Simulation summary

Crystal & Space group & System & Theory & Remark & Result \\
\hline
BaInSb & P3m1 & - & RPA@r2SCAN & - & ΔHf -0.78 eV per atom \\
ZrRuSn & No. 189 & - & revTPSS & - & theoretical energy gap 0.00 eV \\
copper indium telluride (CuInTe2) & No. 122 & -1% uniaxial strain along [100] & PET-OMAD-S (machine-learned potential) & without LO-TO splitting & maximum zone-center phonon frequency (no LO-TO splitting) 183 cm^-1 \\
PbSb2Te4 & No. 166 & - & MS-B86bl & doubtful: it includes the strain energy of another functional's geometry & ΔHf -0.19 eV per atom \\
LiInP & P-3m1 & - & DFT (PBEsol) & - & theoretical energy gap 0.38 eV \\
Zr2PtH2 & I4/mmm & - & HISS & - & theoretical energy gap 0.00 eV \\
MgLi2SnSSe3 & No. 8 & - & PET-OMat-S (machine-learned potential) & - & K0 34 GPa \\
IrPdAl4 & No. 12 & - & MACE-MPA-0 (machine-learned potential) & - & K0 168 GPa \\